Computed values

formula; symmetry; system; method; remark; result
(100)-(2×1) Si0.5Ge0.5 with one Cl on each dimer atom; -; etch step H(g) → H (on the site's own Si), with the surface's Si-Ge parted (the first reaction of H• near the Si-Ge back bond of (*Ge)(*GeCl)(*Si)SiCl), 1.22 nm² supercell; rev-vdW-DF2//r²SCAN+rVV10; "r2SCAN+rVV10 missed its lab check on barriers; another bond may react more easily; one random arrangement of the alloy; semilocal DFT tends to lower or remove radicals' barriers; the saddle may be that of another motion"; "activation energy from the adsorbed state 0.00 eV; ETS − E_separated reactants -0.06 eV; activation energy of the reverse reaction 1.40 eV; overall barrier (largest rise from any state to a later one) 0.00 eV"
hydroxylated α-cristobalite SiO2(101) with 4.9 single silanols per nm²; -; "reaction O-Sc(C5H5)2* + O3 → O-Sc(C5H5)(C5H5O3)* (oxidant's insertion; following O-H* + ScCp3 → O-Sc(C5H5)2* + CpH; the grafted Sc is bonded to one O and one OH of the surface), 1.63 nm² supercell"; rev-vdW-DF2//r²SCAN+rVV10; not checked against measurements; "E_ads of the unreacted molecule (negative = bound) -0.66 eV; reaction energy with the separated reactants as the zero of energy, to the product -1.04 eV; ΔE_rxn from the separated reactants to the product, at the most favourable site found -1.15 eV"
homobilayer of antiparallel GaSe-type InTe in the AbbA BaaB configuration; -; bottom-up stacking notation, uppercase anions; optB86b-vdW; "not checked against measurements; sensitive to the choice of valence shells"; distance from the top atomic plane of the lower layer to the bottom atomic plane of the upper layer 3.290 angstrom
amorphous indium gallium zinc oxide with an atomic ratio of In:Ga:Zn = 4:1:1; -; "Ga atom (bonded to 6 O; to 5 O without the defect; 2.66 Å from the defect) at interstitial H (charge +1; as a hydroxyl; nearest metals Ga at 2.7 Å, In at 2.7 Å, In at 2.8 Å, In at 2.9 Å and In at 3.0 Å)"; LAK on r²SCAN geometries; "such values missed their lab check; a learned potential made the glass; includes a lasting rearrangement of the glass"; ⁷¹Ga quadrupole coupling constant (C_Q) 7.1 MHz
(10-15)/[1-210] STGB of close-packed hexagonal Ru; -; uniaxial strain along the GB normal at 0 K with no lateral strain, 60-site bicrystal supercell, shortest dimension 2.7 Å, 12 Å between GBs, E_cut = 450 eV, zero strain at the clean bicrystal length, positive in tension; DFT-r2SCAN; -; "normal traction at 0% strain 0.0 GPa; normal traction at 3% strain 13.1 GPa; normal traction at 6% strain 22.8 GPa; normal traction at 9% strain 28.6 GPa; normal traction at 9.75% strain 29.3 GPa"
product complex of the gas-phase protolysis Co(Me-amd)2 + HCl → Co(Me-amd)Cl + HMe-amd; -; "quartet; HMe-amd: N,N'-dimethylacetamidine, Me-amd: N,N'-dimethylacetamidinate"; PBE0-D3(BJ)//ωB97X-D3(BJ); not checked against measurements; relative enthalpy at 298 K (vs. separated reactants) -165.8 kJ mol⁻¹
hydroxylated monoclinic HfO2(-111), with 2.3 terminal OH and 2.3 bridging OH per nm²; -; "reaction O-H* + O-Hf(OtBu)3* → (O)2Hf(OtBu)2* + tBuOH (later ligand exchange; following O-H* + Hf(OtBu)4 → O-Hf(OtBu)3* + tBuOH; the grafted Hf is bonded to two O of the surface), 1.31 nm² cell"; r²SCAN+rVV10; the saddle may be that of another motion; qB(reacting H, TS) 0.61 e
α-Al2O3; R-3c; Hf on Al's site next to Hf on Al's site, charge +1, spin 1/2, about D3 symmetry, nucleus: Al with 6 O at 1.83 to 2.00 Å, 3.51 Å from the atom with the most spin, mean of 6 alike; PBEsol on HSE06 geometries; the isotropic part lacks core polarization; "²⁷Al Fermi contact coupling A_iso 2.35 MHz; b(²⁷Al) = (A∥ − A_iso)/2 0.39 MHz"
extra Au atom in organosilicate glass (SiCOH) with CH2 as a quarter of its bridges; -; in charge state 0, mean value across supercells; HSE06 on r²SCAN geometries; "not checked against measurements; the glass is a bond-switching model"; barrier for 10 Å migration out of its deepest site 0.67 eV
the reaction Ni(tmeda)Cl2* → Ni(tmeda)Cl* + Cl* on Ni/Si-terminated NiSi(111) precovered with 2.6 H per nm²; -; 1.54 nm² cell, tmeda: tetramethylethylenediamine; harmonic transition-state theory on r²SCAN+rVV10//rev-vdW-DF2; "the same calculation in rev-vdW-DF2 missed its lab check on clean surfaces' barriers; any barrier to entering the layer is left out; may be too fast, as any rise to the separated fragments isn't counted; may be bound too weakly, as this method favours another spin"; log10 γ (reaction probability per gas-phase collision with the surface, no blocking by the layer, 300 °C) 0.0
diamond cubic silicon; -; (S(Si)–Sb(Si)) defect complex, net spin moment: 0 μB for charge +1, 1 μB for charge 0; DFT-HSE06; "it has rearranged away from the named sites; depends on the cell's size; such values missed their lab check"; "reorganisation energy λ for q = +1, starting at the q = 0 equilibrium geometry 0.03 eV; SHR in charge state +1, from the geometry of charge state 0 1.0; ħΩ (charge +1, +1/0 configuration coordinate) 30 meV; reorganisation energy λ for q = 0, starting at the q = +1 equilibrium geometry 0.03 eV; SHR in charge state 0, from the geometry of charge state +1 0.95; ħΩ (charge 0, +1/0 configuration coordinate) 28 meV"
polar orthorhombic (Pca21) Hf0.5Zr0.5O2 with Si on 6.25% of the cation sites and Ce on 6.25% of the cation sites; -; σ = 0, single SQS configuration, Hf14Zr14Si2Ce2O64; DFT (LDA); -; "one third of the trace of the static dielectric tensor at fixed strain 26.2; static k value along the long a-axis at fixed strain 20.4; constant-strain static dielectric constant, b-axis component 26.7; εc at fixed strain (static, polar axis) 31.3"
thermal atomic layer deposition of Rh on Rh(111) using [RhCl(CO)2]2 and N2O; -; doses: 10 Pa for 2 s then 100 Pa for 10 s, with 5 s purges; a mean-field microkinetic model on r²SCAN+rVV10//rev-vdW-DF2 (worse than guessing on published processes); "this model missed its lab check; the model has no sink for the precursor's carbon, so any that stays limits growth; the slab's lower magnetic state isn't used; unlimited, CVD-like growth from an endless supply of gas; growth may be false, as it's under a layer whose volatility is assumed"; net Rh atom uptake per ALD cycle at 300 °C 0.39 atoms/nm²
shorted FeCAP made of (111)-oriented Pca21 ZrO2 and Ru(0001) electrodes; -; 6 cation planes thick, hcp Ru strained to fit the film, abrupt single-domain model, polarization counted from cubic fluorite, with 1/2 O removed and 1/2 N added for each outermost cation at its top interface, polarized away from the top interface; LDA on r²SCAN+rVV10 geometries; "not checked against measurements; includes any change in the interface's reconstruction"; energy change from the stoichiometric interface (relative to O2 and N2 at 0 K, uncorrected) 2.13 eV per O replaced
ordered Hf0.5Zr0.5O2; Pc, No. 7; (Al(Zr)–H(i)) defect complex, polar orthorhombic phase, Hf and Zr in alternate (001) planes, charge -1, spin 1/2, about C1 symmetry, nucleus: Hf with 7 O at 2.06 to 2.24 Å, 3.45 Å from the atom with the most spin; DFT-HSE06; "hardly checked against measurements for such a metal; this charge is never the stable one; the isotropic part lacks core polarization"; "smallest-magnitude principal value of the ¹⁷⁷Hf hyperfine tensor 27.5 MHz; intermediate-magnitude principal value of the ¹⁷⁷Hf hyperfine tensor 29.5 MHz; hafnium-177 hyperfine interaction tensor eigenvalue farthest from zero 29.9 MHz"
bixbyite indium oxide; -; Te(O) defect, ground-state structure at each charge state q; DFT-HSE06; not checked against measurements; "relaxation volume for q = +2, EF at the VBM 23.9 Å^3; relaxation volume for q = +2, EF at the CBM 35.7 Å^3; (dE_f/dε_∥)_min over orientations, (001) biaxial strain, tension positive, q = +2, EF = E_VBM -340 meV/%; largest (most positive) strain derivative of the formation energy among defect orientations, (001) biaxial tension, charge state +2, Fermi level at the valence band maximum -128 meV/%; rate of change of the formation energy with uniaxial-stress tensile strain along [110], q = +2, Fermi energy at the valence band edge, lowest value over orientations -152 meV/%; upper limit over orientations of the formation energy vs. tensile strain slope, uniaxial stress along [110], charge +2, Fermi energy at the valence band edge -19 meV/%"
zinc-blende GaP; F-43m; Cu on Ga's site, charge -1, spin 1/2, about C1 symmetry, nucleus: Cu with 4 P at 2.29 to 2.30 Å, part of the defect and with the most spin; DD-PBE0 on HSE06 geometries; "transition-metal guests' couplings missed their lab check; much of the isotropic part may be the PAW potential's error; the orbital term is left out, and may be large"; A_iso(⁶³Cu) -82.4 MHz
wurtzite aluminum nitride; -; (Zr(Al)–H(i)) defect complex, charge 0, atom: N with 4 Al at 1.91 to 1.95 Å and 1 Zr at 2.92 Å, 2.9 Å from the defect; r²SCAN ΔSCF; such values missed their lab check; "change in nitrogen 1s binding energy from its perfect-crystal value 0.35 eV; initial-state contribution to the N 1s core-level shift relative to the perfect crystal 0.49 eV; screening contribution to the N 1s binding-energy shift with respect to the pristine crystal -0.14 eV"
diamond-cubic germanium; -; (C(Ge)–P(Ge)) defect complex, net spin moment: 1 μB for charge 0, 0 μB for charge -1; DFT-r2SCAN; "the pair isn't bound at some charges; such values missed their lab check"; "reorganisation energy λ for q = 0, starting at the q = -1 equilibrium geometry 0.11 eV; SHR in charge state 0, from the geometry of charge state -1 4.8; ħΩ (charge 0, 0/-1 configuration coordinate) 22 meV; reorganisation energy λ for q = -1, starting at the q = 0 equilibrium geometry 0.10 eV; SHR in charge state -1, from the geometry of charge state 0 4.3; ħΩ (charge -1, 0/-1 configuration coordinate) 22 meV"
amorphous indium gallium zinc oxide with an atomic ratio of In:Ga:Zn = 2:3:1; -; "In atom (bonded to 5 O; 3.58 Å from the defect) at an O vacancy holding one H (charge -1; as H on metal; the missing O was bonded to 2 In, 1 Ga and 1 Zn; nearest metals In at 2.1 Å, Zn at 2.1 Å, Ga at 2.3 Å, In at 2.9 Å and Ga at 3.4 Å)"; DFT-r2SCAN; "such values missed their lab check, which had only other elements; a learned potential made the glass; it may ionize in a larger cell; metals trap two of the electrons, and in HSE06 such forms are almost never as stable as charge +1"; "C_Q (e²qQ/h) of ¹¹⁵In -196 MHz; electric field gradient asymmetry parameter 0.62"
amorphous In-Ga-Zn oxide (In:Ga:Zn = 2:1:3); -; "Ga atom (with a share of the trapped electrons; neighbours O at 1.88, 2.00, 2.08 and 2.13 Å; nearest metal In at 2.86 Å; 1.88 Å from the defect) at an O vacancy holding one H (charge -1; as H on metal; the missing O was bonded to 2 In and 1 Ga; nearest metals In at 1.9 Å, Ga at 1.9 Å, In at 2.4 Å, Zn at 2.6 Å and Zn at 3.3 Å)"; LAK on r²SCAN geometries; "such values missed their lab check; a learned potential made the glass; it may ionize in a larger cell; metals trap two of the electrons, and in HSE06 such forms are almost never as stable as charge +1; the sign means little, as η is near 1"; "⁷¹Ga quadrupole coupling constant (C_Q) -14.2 MHz; electric field gradient asymmetry parameter 0.93"
InGaZnO4 (amorphous, quench rate = 3 K/ps); -; "O atom (bonded to 2 In and 2 Ga; 3.24 Å from the defect) at an O vacancy (charge 0; the missing O was bonded to 1 In, 1 Ga and 1 Zn; nearest metals Ga at 1.6 Å, Zn at 1.6 Å, In at 1.9 Å, Ga at 3.5 Å and Ga at 3.6 Å)"; HSE06 on r²SCAN geometries; "such values missed their lab check; a learned potential made the glass"; ¹⁷O quadrupolar coupling constant C_Q -2.15 MHz
N(Si)2 dangling-bond defect near the Si(001)/Si3N4 interface; -; 0.0 Å into the Si from interface 2, total charge -1, reaction: N-H + H in a bond of the channel → bare N + H2; DFT-r2SCAN; "one path at one site in one model; the bonds that change differ from those named; the end is hardly a minimum; not checked against measurements"; energy of the final state relative to the neutral dangling bond alone, H2 in the gas and an electron at the conduction edge of Si 0.20 eV
a-InGaO (In:Ga = 1:5); -; "Ga atom (neighbours O at 1.83, 1.83, 1.86 and 1.95 Å; nearest metal Ga at 2.75 Å; 3.12 Å from the defect) at an O vacancy (charge +2; the missing O was bonded to 3 Ga; nearest metals Ga at 2.2 Å, Ga at 2.6 Å, Ga at 2.9 Å, Ga at 3.1 Å and Ga at 3.1 Å)"; DFT-r2SCAN; "not checked against measurements; a learned potential made the glass; without the cell's charged background, about 0.2 eV higher per unit of positive charge; with the core hole its sign may differ"; "initial-state Ga 1s core-level shift (CLS) from the mean Ga binding energy in the defect-free film 1.03 eV; Ga 1s BE shift (initial state only, same atom, defective minus pristine) 0.48 eV"
Al(C2H5)3I adsorbed on Al-terminated D023-ZrAl3(110); -; -; rev-vdW-DF2; this method missed its lab check; E_f (vs. Al(s), CH4(g), HI(g), H2(g)) 1.61 eV
isolated slab with 6 metal-atom layers built from bulk ferroelectric Pca21 ZrO2 in the (100) orientation; -; polar axis c, bare 1×2 supercell (51 Å²), 1 Ta_Zr and 1 N_O in the second cation layer; r²SCAN+rVV10; "not checked against measurements; the doped film is only metastable; the k-mesh can miss a band edge"; "ionization potential (IP) at the face nearest the dopants 7.51 eV; ionisation potential of the surface furthest from the dopants 7.57 eV; EA (surface nearest the dopants) 3.52 eV; E_vac − E_CBM at the far surface 3.59 eV; computed bandgap (counting any surface states) 3.98 eV"
4H-silicon carbide; P6_3mc, No. 186; (Ga(Si)–F(i)) defect complex, S = 1/2 defect in 4H, Q = -1, occupying Si_h, ~C1 symmetry; DFT-HSE06; this charge is never the stable one; "net spin magnetization summed over all C sites 0.85 electrons; net spin magnetization summed over all F sites 0.06 electrons; net spin magnetization summed over all Ga sites 0.04 electrons; net spin magnetization summed over all Si sites 0.04 electrons"
BaSnO3; Pm-3m; cubic perovskite structure, in tension along [111], other stresses relaxed; RPBE; past the first instability in r2SCAN; "true stress in tension at 12.5% strain 19.4 GPa; true stress in tension at 15% strain 21.8 GPa; true stress in tension at 17.5% strain 23.7 GPa; true stress in tension at 20% strain 25.1 GPa; true stress in tension at 22.5% strain 26.3 GPa; true stress in tension at 25% strain 27.4 GPa"
the gas-phase ligand exchange WO2Cl2 + Ga(CH3)3 → WO2(CH3)Cl + Ga(CH3)2Cl; -; -; PW6B95-D3(BJ)//ωB97X-D3(BJ); "not checked against measurements; DFT didn't confirm the whole path; part of the path wasn't followed, so the barrier may be higher"; ΔH‡(298 K) from separated reactants on the singlet surface -12.6 kJ mol⁻¹
2H-tungsten disulfide; -; (N(S)–V(W)) defect complex, 2H polytype, at the measured lattice, charge 0, Cs symmetry, local vibrational mode: the 2nd highest of 2; DFT-r2SCAN; -; ν_harm(¹⁵N) − ν_harm(¹⁴N) for isotopic substitution of the defect N -14.3 cm-1
transition state for gas-phase oxidative addition of CH3OH to CuI to give CuH(CH3O)I; -; triplet channel; ωB97X-D3(BJ); -; "modulus of the imaginary frequency ω‡ 1406 cm-1; Hirshfeld group charge Q of the atoms originating from the first reactant 0.14 e; sum of atomic spin populations over the first reactant 1.18"
a-InGaO (In:Ga = 1:2); -; "O atom (neighbours Ga at 1.88 Å (which has 5 O), Ga at 2.08 Å (5 O), In at 2.17 Å (5 O), In at 2.34 Å (5 O); 1.56 Å from the defect) at an O vacancy (charge +2; the missing O was bonded to 2 In and 1 Ga; nearest metals Ga at 2.0 Å, In at 2.1 Å, In at 2.5 Å, In at 3.0 Å and In at 3.2 Å), spectral broadening 1 eV, measured ZnO peak used as the energy calibration standard"; LAK with a full core hole on r²SCAN geometries; "not checked against measurements; a learned potential made the glass"; "σ_peak (O K-edge absorption, 1st of 3 peaks) 1.29 Mb; σ_abs at O K-edge peak 2 of 3 0.71 Mb; O K-edge absorption cross section at the 3rd of 3 peaks 0.36 Mb"